Calculated properties

Si dangling bond bonded to two O atoms and one Si atom near the interface between SiO₂ and Si(001) in model 2, within non-crystalline SiO₂, 0.9 Å from interface no. 1 / HISS (remark: one site in one model; shallow levels aren't counted; the defect moves or rebonds away from this site) / stable charge state throughout the Si band gap: 1 e